According to r2SCAN+rVV10, a loss peak (mostly the O-H stretch of weakly hydrogen-bonded OH bonded to Si) in the infrared difference spectrum (after less before, reacting groups only, field normal to the surface, 20 cm-1 line width) of the step O-HfCl3* + tBuOH → O-HfCl2(OtBu)* + HCl (earlier: HfCl4 binds at O-H and loses Cl as HCl) on α-cristobalite SiO2(101) surface with 4.9 single silanol groups per nm² (slab model with a cell area of 1.6 nm²) (remark: such values missed their lab check in r2SCAN+rVV10; the product may have lower forms) has a harmonic vibrational frequency of 3783 cm-1.